Ga7InSr2 (No. 115) / r²SCAN / average Bader volume per Sr atom 19.8 Å3 / average Bader volume per In atom 24.8 Å3 / average Bader volume per Ga atom 22.1 Å3
VCe2RaO5 (No. 71) / r2SCAN+U shifted to the HSE06 gap / refractive index n along [100] at λ = 589 nm 2.52 / refractive index for 589 nm light polarised parallel to the b-axis 2.29 / index of refraction along c at a wavelength of 589 nm 2.78
Zr2NiSi (Amm2) / r²SCAN / bare plasma frequency ω_pl 3.48 eV / Fermi-surface rms average of v_F 2.84 ×10⁵ m/s / λ × ρ_0 12.4 ×10⁻¹⁶ Ω m² / minimum plasma frequency 2.88 eV / largest intraband plasma frequency 4.02 eV / ρ_0λ along the best axis 9.39 ×10⁻¹⁶ Ω m²
Zn6Ag9Sr2 (No. 191) / r²SCAN / maximum ρλ over the transport axes 22.7 ×10⁻¹⁶ Ω m²
ZnPd6Mn (No. 123) / r²SCAN / maximum local spin magnetic moment μ_spin within a sphere 4.13 Bohr magnetons
Fe3PdSb8 (P2/m) / r²SCAN / shear modulus of elasticity 57.2 GPa / Young modulus 140 GPa / Poisson ratio (ν) 0.22 / density 8.07 g/cm^3 / incompressibility K 77.7 GPa / A^U 1.6
EuFrSb (No. 129) / r2SCAN+rVV10 / band center ε_5p − E_VBM of occupied Sb states -1.75 eV
V4O7F5 (No. 1) / r2SCAN+U / computed energy band gap 1.39 eV
La3Rh2Sn7 (Cmmm) / r²SCAN / Re ε_r at 633 nm wavelength 0.93 / imaginary permittivity ε″ at 633 nm 21
IrSbTe (Pca21) / r²SCAN / average QTAIM charge of Ir -0.62 e / average QTAIM charge of Sb 0.57 e / average QTAIM charge of Te 0.05 e
Cd4Pd13La6 (No. 229) / r²SCAN / principal component of the electric field gradient at the lanthanum site 4.84 ×10²¹ V/m² / EFG asymmetry parameter η at the La site 0.00 / magnitude of the La quadrupole coupling constant 24.1 MHz / position of the highest-frequency peak in the lanthanum NQR spectrum 5.16 MHz / principal component of the electric field gradient at the cadmium site 14.9 ×10²¹ V/m² / EFG asymmetry parameter η at the Cd site 0.00
Na2PdS8O26 (P21/c) / r²SCAN / average Bader volume per Na atom 9.1 Å3 / average Bader volume per Pd atom 20.2 Å3 / average Bader volume per S atom 4.0 Å3 / average Bader volume per O atom 16.7 Å3
C8H20N10Ni (No. 14) / r2SCAN+rVV10 / average Bader volume per Ni atom 13.4 Å3 / average Bader volume per C atom 6.8 Å3 / average Bader volume per N atom 14.1 Å3 / average Bader volume per H atom 5.0 Å3
Ir3Rh3V2 (No. 38) / r²SCAN / C44 187 GPa / C55 137 GPa / C66 138 GPa
NiCu2AsO6 (No. 15) / r2SCAN+U / heat of formation -1.02 eV atom⁻¹
Hg2PbRb2Te4 (No. 12) / r2SCAN+rVV10 / conduction-band effective mass along b 0.19 m₀ / electron effective mass m_e* at 2° from a 0.46 m₀ / effective mass of electrons at an angle of 2° to the normal of the ab plane 2.0 m₀
PtPdNi2Fe (No. 11) / r²SCAN / iron 3d density of states at the Fermi energy per eV per iron atom 0.54 / nickel 3d density of states at the Fermi energy per eV per nickel atom 1.02 / palladium 4d density of states at the Fermi energy per eV per palladium atom 0.56 / platinum 5d density of states at the Fermi energy per eV per platinum atom 0.53
CH3EuO7S (P43) / r2SCAN+rVV10 / C11 118 GPa / C12 34.3 GPa / C13 41.2 GPa / C33 89.6 GPa / C44 34.2 GPa / C66 19.4 GPa
EuBN2 (No. 167) / r²SCAN / europium 5d density of states at the Fermi energy per eV per europium atom 0.039 / europium 4f density of states at the Fermi energy per eV per europium atom 0.78 / boron 2p density of states at the Fermi energy per eV per boron atom 0.008 / nitrogen 2p density of states at the Fermi energy per eV per nitrogen atom 0.12
AlGa2V (No. 119) / r²SCAN / ratio of absorption cross-section to particle volume for a small sphere suspended in water at wavelengths of 400 to 700 nm 7.3 μm²/μm³ / ratio of absorption cross-section to particle volume for a small sphere suspended in water at wavelengths of 700 to 1350 nm 2.0 μm²/μm³
Sm2LaTl3S6 (No. 12) / r2SCAN+rVV10 / average QTAIM charge of Tl 0.61 e / average QTAIM charge of La 1.90 e / average QTAIM charge of Sm 1.94 e / average QTAIM charge of S -1.27 e
Al6C3N2 (No. 166) / HSE / computed energy band gap 0.40 eV
Cu3Fe (No. 166) / r²SCAN / bare conduction-electron plasma energy E_p 7.23 eV / lowest unscreened intraband plasma energy over electric-field directions 6.67 eV / lowest plasmon energy ħω_pl 11.02 eV / Q_LSP (−ε′/ε″) at 633 nm 0.74 / percentage of solar radiation absorbed by an opaque slab 28 % / VLT (10 nm film) 31 %
C5H3CuIN3S (No. 14) / r2SCAN+rVV10 / number of electrons in occupied 3d states per Cu atom 9.7 / band center ε_3d − E_VBM of occupied Cu states -1.49 eV / number of electrons in occupied 2p states per C atom 2.3 / band center ε_2p − E_VBM of occupied C states -6.22 eV / number of electrons in occupied 2p states per N atom 3.4 / band center ε_2p − E_VBM of occupied N states -5.41 eV